amorphous Al0.8Ca0.2O1.298N0.068 was studied in r²SCAN+rVV10 (remark: a learned potential made the glass), where its phonon heat capacity C_v(100 K) in the harmonic approximation equals 0.251 J/(g K), its phonon heat capacity C_v(150 K) in the harmonic approximation equals 0.420 J/(g K), its phonon heat capacity C_v(200 K) in the harmonic approximation equals 0.563 J/(g K), its phonon heat capacity C_v(250 K) in the harmonic approximation equals 0.679 J/(g K), its phonon heat capacity C_v(300 K) in the harmonic approximation equals 0.770 J/(g K) and its phonon heat capacity C_v(400 K) in the harmonic approximation equals 0.895 J/(g K).
amorphous (HfO2)0.43(TiO2)0.31(ZrO2)0.26 was studied in r²SCAN+rVV10 (remark: a learned potential made the glass), where its density ρ equals 6.850 g/cm^3, its Young's modulus of elasticity equals 135.270 GPa, its average number of nearest neighbors per cation equals 6.227, its average distance between bonded atoms equals 2.067 Å and its energy of formation equals -3.584 eV per atom.